First-principles data

silicon, complex of a S substitutional and a Te substitutional, charge +1, spin 1/2, about Cs symmetry, nucleus: Si with 1 S at 2.31 Å and 3 Si at 2.33 to 2.35 Å, with the most spin, mean of 2 alike by HSE06 (remark: probably depends on the cell's size; sensitive to the k-mesh; the isotropic part lacks core polarization) → principal ²⁹Si hyperfine value (smallest in size) -19.1 MHz, principal ²⁹Si hyperfine value (middle in size) -19.3 MHz, principal ²⁹Si hyperfine value (largest in size) -45.7 MHz
3C-silicon carbide, complex of a B-on-Si substitution and a missing Si atom, 3C polytype, charge -1, spin 1, about Cs symmetry, nucleus: Si with 4 C at 1.84 to 1.90 Å, 1.84 Å from the atom with the most spin by HSE06 (remark: the ground state is unsure; may be spin-contaminated; the isotropic part lacks core polarization) → principal ²⁹Si hyperfine value (smallest in size) 14.9 MHz, principal ²⁹Si hyperfine value (middle in size) 15.1 MHz, principal ²⁹Si hyperfine value (largest in size) 15.7 MHz